Within ωB97X-D3(BJ), gaseous SeOF⁺ (singlet, cation of: fluorooxoselenium) is found to have a Se–O distance of 1.550 angstrom, a Se–F distance of 1.668 angstrom and a F-Se-O bond angle of 106 deg.

A C atom (bonded to H, O and 2 C) of intact adsorbed AlMe2(OiPr) on amorphous SiO2 with 4.1 OH groups/nm² (surface coverage 0.69 nm⁻²) was studied in r2SCAN ΔSCF on r2SCAN+rVV10 geometries (remark: its lab check passed, but had no case like this; one small patch, and a learned potential made the glass; the surface is metastable, as it has a lower form; at best metastable, as a reacted form is lower), where its C 1s binding energy (referenced to the vacuum level of the adsorbate-free surface, calibrated to one measured line) equals 292.74 eV.

Within ωB97M-V//ωB97X-D3(BJ), CH3⁻ loss from CH3CF2⁻ to form CF2 in the gas phase (parent molecule: 1,1-difluoroethyl radical) (remark: not checked against measurements) is found to have a ΔE of dissociation at 0 K of 3.19 eV.

wurtzite AlN with 16.7% Mg and 16.7% Hf on the cation sublattice (unstressed single-domain crystal, disorder represented by a single Al32Mg8Hf8N48 quasirandom cell) was studied in r2SCAN+rVV10, where its e33 (clamped-ion) equals -0.45 C/m², its e33, ionic part equals 2.81 C/m² and its clamped-ion component C33 of the elastic tensor equals 397 GPa.

A V_Sn-H_i pair in rutile tin dioxide (space group No. 136) (charge -2, spin 1/2, about C1 symmetry, nucleus: Sn with 6 O at 1.94 to 2.13 Å, 2.1 Å from the atom with the most spin) was studied in PBEsol on HSE06 geometries (remark: the isotropic part lacks core polarization), where its isotropic ¹¹⁹Sn hyperfine coupling constant A_iso equals 206 MHz and its axial component b of the tin-119 hyperfine tensor (A∥ = A_iso + 2b) equals 4.66 MHz.

An O atom (bonded to 1 In, 1 Ga and 1 Zn; 3.09 Å from the defect) at interstitial H (charge -1; as a hydroxyl; nearest metals Zn at 2.4 Å, In at 2.7 Å, Ga at 3.0 Å, Zn at 3.4 Å and Zn at 4.0 Å) in a-InGaZnO4 at a low density of 4.75 g/cm³ was studied in LAK on r2SCAN geometries (remark: such values missed their lab check; a learned potential made the glass; metals trap two of the electrons, and in HSE06 such forms are almost never as stable as charge +1; includes a lasting rearrangement of the glass; the sign means little, as η is near 1), where its C_Q (e²qQ/h) of ¹⁷O equals 5.06 MHz.

Within HSE06-D3(BJ)//r2SCAN+rVV10, the reaction O-[C6H11]* + HfCl4 → O-HfCl3* + [C6H11]Cl at a full inhibitor layer of 3-hexyne (bound by hexyne + H* → C6H11*; 2.7 per nm²) on amorphous MoO3 with 4.1 OH per nm² (a model of molybdenum's native oxide) (1.46 nm² cell) (remark: not checked against measurements; from a constrained structure, not a true saddle; its electronic state is in doubt; one patch of a glass that a learned potential made; other bonds change too) is found to have a TS energy relative to separated reactants of -0.97 eV and a transition-state energy relative to the adsorbed state of -0.02 eV.

H_O in rhombohedral yttrium oxyfluoride (space group No. 166) was studied in DD-RSH-CAM (remark: the carriers may be the host's own; the host's gap may be too wide; this method missed its lab check), where its (-/+) CTL above the VBM equals 6.90 eV and its (-/+) CTL below the CBM equals 1.62 eV.

Within ωB97M-V//r2SCAN+rVV10, the reaction SiH3* + H* → SiH2* + H2(g) (elimination from an adsorbed fragment; the group's H leaves with the other site's H) at the two atoms of one dimer (Si-SiH3 and Si-H) on otherwise hydrogen-terminated Si(001) 2x1 surface (periodic surface cell, 2.36 nm²) (remark: not checked against measurements) is found to have a ΔE_rxn (separated products, best site found) of 1.55 eV.

Within HSE06-D3(BJ)//r2SCAN+rVV10, the ligand transfer F* + Si(CH3)4 → CH3* + SiF(CH3)3, which hands CH3 to a top Al atom (originally bonded to 2 O and 2 F) on amorphous Al2O3 surface with an F coverage of 7.2 nm⁻² (1.11 nm^2 surface supercell) (remark: r2SCAN+rVV10 missed its lab check on barriers; a higher saddle may lie on the way; one patch of a glass that a learned potential made; the surface is metastable, as it has a lower form) is found to have an intrinsic barrier from the adsorbed state of 1.44 eV, a TS energy relative to separated reactants of 0.88 eV, a reverse barrier from the adsorbed products of 1.06 eV and an effective barrier including desorption, defined as the largest rise from any state to a later state of 1.44 eV.

an isolated pair of neutral C and Cd atoms (lowest electronic state found, head-on collision, by centre-of-mass energy) was studied in scalar-relativistic r2SCAN (remark: not checked against measurements), where its distance of closest approach at 1 eV equals 1.650 angstrom, its distance of closest approach at 3 eV equals 1.531 angstrom, its distance of closest approach at 10 eV equals 1.325 angstrom, its distance of closest approach at 30 eV equals 1.090 angstrom, its distance of closest approach at 100 eV equals 0.830 angstrom and its distance of closest approach at 300 eV equals 0.625 angstrom.

Within scalar-relativistic ωB97M-V, a single gas-phase pair of neutral F and Co atoms (pair energy minus the sum of the isolated-atom energies, lowest state found) (remark: not checked against measurements) is found to have a potential energy of interaction with the atoms 0.125 Å apart of 11667.8 eV, a potential energy of interaction with the atoms 0.15 Å apart of 8422.4 eV, a potential energy of interaction with the atoms 0.2 Å apart of 4773.5 eV, a potential energy of interaction with the atoms 0.25 Å apart of 2965.9 eV, a potential energy of interaction with the atoms 0.3 Å apart of 1983.7 eV and a potential energy of interaction with the atoms 0.35 Å apart of 1385.8 eV.